Simulation summary

Formula; Space group; Case; Functional; DOS within ~0.4 eV of EF [states/eV per atom]
cubic Zr4Ru7Ge6; No. 229; -; r2SCAN+D3(BJ)-ATM; 0.503
tetragonal CaZn11; No. 141; Hg_Zn (site 3 of 3), 1 in every 22 substituted; HISS; 0.166
monoclinic Ir3PtGe4; No. 6; Al_Ge (next to 4 Ir and 2 Pt), 1 in every 16 substituted; BEEF-vdW; 0.390
tetragonal Y3Al2; No. 127; -; rev-vdW-DF2; 1.245